Computed values

Compound	Space group	System	Functional	Remark	Peak relaxation-time-normalized power factor at 300 K [×10¹⁰ W/(m K² s)]	Peak relaxation-time-normalized power factor at 600 K [×10¹⁰ W/(m K² s)]	Peak relaxation-time-normalized power factor at 900 K [×10¹⁰ W/(m K² s)]
indium vanadate-V	-	hole-type charge carriers	HSE06 with spin–orbit coupling	-	14	30	39
Zn4KSb3O12	R3	hole-type charge carriers	HSE06 with spin–orbit coupling	The holes are so heavy that they may hop rather than move in bands, which the calculation assumes	13	15	15
Ta9VO25 (tantalum vanadium oxide)	I-4	hole-type charge carriers	r2SCAN with spin–orbit coupling	The holes are so heavy that they may hop rather than move in bands, which the calculation assumes	3.9	8.2	11
gallium tantalate	C2/m	hole-type charge carriers	HSE06 with spin–orbit coupling	The holes are so heavy that they may hop rather than move in bands, which the calculation assumes	11	12	14